Calculated properties

r2SCAN+SOC predicts that BaPtSn3 (I4mm) has an average volume per atom of 27.1 Å³/atom.